DFT results

We ran HSE06 on r2SCAN+rVV10 geometries on wurtzite AlN with Zn on 6.25% of the cation sites and Mo on 2.08% of the cation sites (stress-free, one quasi-random Al44Zn3MoN48 cell, lowest unconstrained path found for polarization reversal in 48 formula units) and found that its computed electronic band gap (at the transition state) is 2.2 eV.

We ran HSE06 on r2SCAN+rVV10 geometries on polar orthorhombic (Pca21) ZrO2 with Ca on 3.12% of the cation sites and compensating vacancies on 1.56% of the O sites ((001) film at -1% biaxial strain, one quasi-random Zr31CaO63 cell) (remark: not checked against measurements) and found that its computed electronic band gap (counting any defect levels) is 5.0 eV.

We ran r2SCAN+rVV10 on Y-doped wurtzite GaN with Y on 33.3% of cation sites (0 GPa, Ga₃₂Y₁₆N₄₈ quasirandom supercell, single configuration) (remark: the same calculation in HSE06 missed its lab check) and found that its computed electronic band gap (counting any defect levels) is 2.3 eV.

We ran r2SCAN+rVV10 on Mg-Ge co-doped wurtzite GaN with 8.33% Mg and 8.33% Ge on the cation sites (0 GPa, Ga₄₀Mg₄Ge₄N₄₈ quasirandom supercell, single configuration) (remark: the same calculation in HSE06 missed its lab check) and found that its computed electronic band gap (counting any defect levels) is 2.0 eV.

When Pca2₁ Hf₀.₅Zr₀.₅O₂ with 12.5% Sb on cation sites, compensated by vacancies on 3.12% of O sites (0 GPa, Hf₁₄Zr₁₄Sb₄O₆₂ quasirandom supercell, single configuration) is calculated with HSE (remark: not checked against measurements), the computed electronic band gap (counting any defect levels) is 3.6 eV.

When polar o-Hf₀.₅Zr₀.₅O₂ with 6.25% of the cations replaced by Ti ((111) epitaxial film, biaxial strain of +2%, alloy modelled by one Hf₁₅Zr₁₅Ti₂O₆₄ SQS, spatially uniform switching by oxygen transit through the metal planes, via Pbcm) is calculated with HSE06 on r2SCAN+rVV10 geometries, the computed electronic band gap (at the transition state) is 4.6 eV.

We ran HSE06 on r2SCAN+rVV10 geometries on polar orthorhombic (Pca21) HfO2 with Ti on 6.25% of the cation sites ((001) film at +2% biaxial strain, one quasi-random Hf30Ti2O64 cell) (remark: not checked against measurements) and found that its computed electronic band gap (counting any defect levels) is 4.7 eV.

When Pca2₁ ZrO₂ with 6.25% Al on cation sites, compensated by vacancies on 1.56% of O sites ((111) layer, 0% biaxial strain, one quasi-random Zr₃₀Al₂O₆₃ structure, lowest polarization-inversion path found with no constraint on the path, 32 formula units) is calculated with HSE06 on r2SCAN+rVV10 geometries, the computed electronic band gap (at the transition state) is 5.1 eV.

When perovskite SrTiO3 ((110) film at -3% biaxial strain, space group Imm2) is calculated with HSE06 on r2SCAN+rVV10 geometries (remark: not checked against measurements), the computed electronic band gap is 3.5 eV.

When 4-layer WS₂ with AbA BcB CbC BcB stacking (stacking written from the bottom layer up, anion sites capitalized) is calculated with optB86b-vdW (remark: not checked against measurements), the computed electronic band gap is 1.1 eV.

We ran HSE06 on r2SCAN+rVV10 geometries on Ruddlesden-Popper Sr₂TiO₄ in which potassium occupies 2 of the Sr sites and tantalum occupies 2 of the Ti sites in each 4-formula-unit cell (most stable of the configurations tested, unstressed P4mm structure) (remark: not checked against measurements) and found that its computed electronic band gap is 3.1 eV.

We ran r²SCAN on monoclinic (P21/c) ZrO2 with Ce on 6.25% of the cation sites, with the dopants filling adjacent cation planes in turn, normal to the polar phase's b axis (stress-free, Zr30Ce2O64 cell) (remark: not checked against measurements) and found that its computed electronic band gap (counting any defect levels) is 2.4 eV.

We ran HSE06 on r2SCAN+rVV10 geometries on layered hexagonal (held flat) Al0.67Sc0.33N with Be on 12.5% of the cation sites and compensating vacancies on 4.17% of the N sites (stress-free, one quasi-random Al26Sc16Be6N46 cell) (remark: this method missed its lab check) and found that its computed electronic band gap (counting any defect levels) is 1.6 eV.

When the 180° domain wall on (010) in polar orthorhombic (Pca21) ZrO2 (with the tetragonal pattern reversed and the polar layers in register, which is locally Pbca, strained across the polar axis by -3% along a and 0% along b) is calculated with r2SCAN+rVV10 (remark: not checked against measurements), the computed electronic band gap (of a single domain, on the supercell's k-mesh) is 4.4 eV, the computed electronic band gap (with the walls, on the supercell's k-mesh) is 4.3 eV, the E_VBM − E_VBM(single domain) is -0.01 eV and the conduction band offset relative to a single domain is -0.10 eV.

We ran HSE06 on r2SCAN+rVV10 geometries on cation-codoped polar orthorhombic HfO₂ containing Gd (12.5% of cation sites) and Ta (12.5% of cation sites) (zero stress, single Hf₂₄Gd₄Ta₄O₆₄ SQS, homogeneous polarization switching via Pbcm, O ions crossing the cation planes) (remark: 4f levels left out) and found that its computed electronic band gap (at the transition state) is 5.1 eV.

We ran HSE06 on r2SCAN+rVV10 geometries on La-substituted m-phase HfO₂ (P21/c) with a La cation fraction of 12.5% and a compensating O-vacancy fraction of 3.12% (Hf₂₈La₄O₆₂ SQS supercell, one configuration, matched to the polar phase's (001) plane at -2% biaxial strain, own lowest-energy orientation) (remark: not checked against measurements) and found that its computed electronic band gap (counting any defect levels) is 5.4 eV.

We ran HSE06 on r2SCAN+rVV10 geometries on a parallel bilayer of BN in Ab Bc stacking (under a vertical pressure of 1 GPa, sites lettered from the bottom, anions in capitals) (remark: not checked against measurements; the conduction edge is a shallow state that may depend on the vacuum's width) and found that its computed electronic band gap is 5.8 eV.

When the 180° polarization domain wall on (10-10) in wurtzite-structure ZnO ((10-10) inversion domain boundary, IDB* structure, ε_xx = ε_yy = -4% with z ∥ c) is calculated with r2SCAN+rVV10 (remark: not checked against measurements; small changes of the gap are unreliable), the computed electronic band gap (of a single domain, on the supercell's k-mesh) is 1.1 eV, the computed electronic band gap (with the walls, on the supercell's k-mesh) is 1.1 eV, the E_VBM − E_VBM(single domain) is 0.07 eV and the conduction band offset relative to a single domain is 0.05 eV.

We ran DFT-LDA on wurtzite Al0.83Sc0.17N with compensating vacancies on 4.17% of the cation sites and compensating vacancies on 4.17% of the N sites (stress-free, one quasi-random Al38Sc8N46 cell) (remark: the same calculation in HSE06 missed its lab check) and found that its computed electronic band gap (counting any defect levels) is 0.9 eV.

When TiO₂:Zn (rutile, 1 Zn_Ti + 1 V_O in 12 f.u.) (configuration: lowest-energy found, stress: none, space group: Pm) is calculated with DD-PBE0 on r2SCAN+rVV10 geometries (remark: not checked against measurements), the computed electronic band gap is 3.4 eV.

We ran HSE06 on r2SCAN+rVV10 geometries on the 180° polarization domain wall on (10-10) in wurtzite-structure GaN ((10-10) inversion domain boundary, IDB* structure, ε_xx = ε_yy = -3% with z ∥ c) (remark: not checked against measurements; small changes of the gap are unreliable) and found that its computed electronic band gap (of a single domain, on the supercell's k-mesh) is 3.3 eV, its computed electronic band gap (with the walls, on the supercell's k-mesh) is 3.4 eV, its E_VBM − E_VBM(single domain) is -0.03 eV and its conduction band offset relative to a single domain is 0.07 eV.

When the SMoSe/SeMoS bilayer of Janus MoSSe in the AbA BcB configuration (stacking written from the bottom layer up, anion sites capitalized) is calculated with optB86b-vdW (remark: not checked against measurements), the computed electronic band gap is 1.3 eV.

We ran DFT-LDA on antimony-doped tetragonal HfO₂ (space group P42/nmc) with Sb on 18.8% of its cation sites and compensating vacancies on 4.69% of its O sites (0 GPa, Hf₂₆Sb₆O₆₁ quasirandom supercell, single configuration) (remark: not checked against measurements; the tetragonal cell is distorted, and is tetragonal only on average) and found that its computed electronic band gap (counting any defect levels) is 3.0 eV.

When wurtzite AlN with Ga on 16.7% of the cation sites (stress-free, one quasi-random Al40Ga8N48 cell, uniform polarization reversal through the layered hexagonal structure) is calculated with HSE06 on r2SCAN+rVV10 geometries, the computed electronic band gap (at the transition state) is 4.3 eV.

When gadolinium-doped tetragonal ZrO₂ (space group P42/nmc) with Gd on 6.25% of its cation sites and compensating vacancies on 1.56% of its O sites (Zr₃₀Gd₂O₆₃ SQS supercell, one configuration, matched to the polar phase's (111) plane at +1% biaxial strain, own lowest-energy orientation) is calculated with r²SCAN (remark: not checked against measurements; the tetragonal cell has distorted in this method; 4f levels left out), the computed electronic band gap (counting any defect levels) is 4.5 eV.

When polar o-ZrO₂ with 6.25% of the cations replaced by Si (zero stress, single Zr₃₀Si₂O₆₄ SQS, lowest-energy unconstrained switching path found, 32 f.u. reversed) is calculated with HSE06 on r2SCAN+rVV10 geometries, the computed electronic band gap (at the transition state) is 5.6 eV.

When a 4-layer stack of H-MoTe2 in AbA CaC AcA CaC stacking (stacking written from the bottom layer up, anion sites capitalized) is calculated with HSE06 on r2SCAN+rVV10 geometries (remark: not checked against measurements), the computed electronic band gap is 1.3 eV.

When antipolar orthorhombic (Pbca) HfO2 with Zr on 75% of the cation sites, with the dopants filling adjacent cation planes in turn, normal to the polar phase's c axis (stress-free, Zr24Hf8O64 cell) is calculated with r²SCAN, the computed electronic band gap (counting any defect levels) is 4.4 eV.

When antipolar orthorhombic (Pbca) ZrO2 with Y on 6.25% of the cation sites and compensating vacancies on 1.56% of the O sites, with the dopants filling adjacent cation planes in turn, normal to the polar phase's b axis (σ = 0, Zr₃₀Y₂O₆₃ supercell) is calculated with HSE06 on r2SCAN+rVV10 geometries (remark: not checked against measurements), the computed electronic band gap (counting any defect levels) is 5.0 eV.

We ran HSE06 on r2SCAN+rVV10 geometries on zinc-blende-type Al₀.₇₅Sc₀.₂₅N alloyed with Y at a cation fraction of 12.5% (0 GPa, Al₃₀Sc₁₂Y₆N₄₈ quasirandom supercell, single configuration) (remark: this method missed its lab check) and found that its computed electronic band gap (counting any defect levels) is 3.7 eV.

When tetragonal (P42/nmc) HfO2 with N on 3.12% of the anion sites and F on 3.12% of the anion sites (σ = 0, Hf₃₂O₆₀N₂F₂ supercell) is calculated with GGA-PBEsol (remark: not checked against measurements; the tetragonal cell is distorted, and is tetragonal only on average), the computed electronic band gap (counting any defect levels) is 4.0 eV.

We ran r²SCAN on wurtzite ZnO with Na on 16.7% of the cation sites and Al on 16.7% of the cation sites (stress-free, one quasi-random Zn32Na8Al8O48 cell) (remark: the same calculation in HSE06 missed its lab check) and found that its computed electronic band gap (counting any defect levels) is 1.1 eV.